When Nb6CoAl in Pm-3 is calculated with DFT (r2SCAN), the reflectance at 450 nm is 62 %, the reflectance at 550 nm is 64 %, the reflectance at 633 nm is 68 % and the reflectance at 650 nm is 68 %. We ran DFT (r2SCAN) on MgIr7 in Fm-3m and found that its reflectance at 450 nm is 74 %, its reflectance at 550 nm is 75 %, its reflectance at 633 nm is 75 % and its reflectance at 650 nm is 75 %. We ran DFT (r2SCAN) on La4CoNi in P21/m and found that its reflectance at 450 nm is 56 %, its reflectance at 550 nm is 58 %, its reflectance at 633 nm is 59 % and its reflectance at 650 nm is 60 %. We ran DFT (r2SCAN) on UAs in R-3m and found that its reflectance at 450 nm is 35 %, its reflectance at 550 nm is 33 %, its reflectance at 633 nm is 34 % and its reflectance at 650 nm is 34 %. We ran DFT (r2SCAN) on Hf6GeBi2 in P-62m and found that its reflectance at 450 nm is 46 %, its reflectance at 550 nm is 61 %, its reflectance at 633 nm is 57 % and its reflectance at 650 nm is 56 %. When SbS in P-3m1 is calculated with r2SCAN+rVV10, the reflectance at 450 nm is 54 %, the reflectance at 550 nm is 51 %, the reflectance at 633 nm is 47 % and the reflectance at 650 nm is 47 %. When TaIr2Zn in I4/mmm is calculated with DFT (r2SCAN), the reflectance at 450 nm is 50 %, the reflectance at 550 nm is 50 %, the reflectance at 633 nm is 49 % and the reflectance at 650 nm is 49 %. We ran r2SCAN+rVV10 on ScGaTe2 in R-3m and found that its reflectance at 450 nm is 49 %, its reflectance at 550 nm is 48 %, its reflectance at 633 nm is 46 % and its reflectance at 650 nm is 45 %. We ran DFT (r2SCAN) on La3NiGa8Al2 in Pmmm and found that its reflectance at 450 nm is 51 %, its reflectance at 550 nm is 54 %, its reflectance at 633 nm is 53 % and its reflectance at 650 nm is 54 %. When TiW3 in Fm-3m is calculated with DFT (r2SCAN), the reflectance at 450 nm is 51 %, the reflectance at 550 nm is 54 %, the reflectance at 633 nm is 53 % and the reflectance at 650 nm is 54 %. We ran DFT (r2SCAN) on Pt3CuB in C2/m and found that its reflectance at 450 nm is 48 %, its reflectance at 550 nm is 59 %, its reflectance at 633 nm is 63 % and its reflectance at 650 nm is 64 %. When epsilon-Cu15Si4 is calculated with DFT (r2SCAN), the reflectance at 450 nm is 54 %, the reflectance at 550 nm is 55 %, the reflectance at 633 nm is 56 % and the reflectance at 650 nm is 57 %.